Crystal  System  Method  Remark  Result
T-phase (P42/nmc) HfO2 (001) film with 6 layers of metal ions and vacuum on both sides  indexed on a 3.6 × 3.6 × 5.2 Å cell, with 1 × (O replaced by 2 Cl) on each face per 25 Å² cell  r2SCAN+rVV10  not checked against measurements; the film left that phase as it relaxed, and what it became depends on the search; the k-mesh can miss a band edge  ionization energy of the surface with the higher vacuum level 8.39 eV; IP (surface with the lower vacuum level) 7.27 eV; χ (face with higher E_vac) 5.04 eV; electron affinity χ at the face with the lower vacuum level 3.92 eV; computed energy gap (counting any surface states) 3.36 eV
a free-standing (111) film of 2 cation layers cut from monoclinic (P21/c) Hf0.5Zr0.5O2  Hf and Zr in alternate planes, with 4 H2O taken up on each face per 49 Å² cell  one-shot HSE06 on r2SCAN+rVV10 orbitals and geometries  this method missed its lab check; sensitive to the arrangement of H; the k-mesh can miss a band edge  ionisation potential from the bulk valence band maximum at the higher-vacuum-level face 7.24 eV; bulk-referenced ionization potential on the side with the lower vacuum level 7.08 eV
unsupported 5-cation-layer ZrO2 (-111) slab cleaved from the monoclinic P21/c phase  with 4 H2O taken up on each face per 44 Å² cell  r2SCAN+rVV10  the same calculation in HSE06 missed its lab check; some molecules are loosely bound and turn easily; sensitive to the arrangement of H; the k-mesh can miss a band edge  ionisation energy from the bulk band edge (mean of both faces) 5.56 eV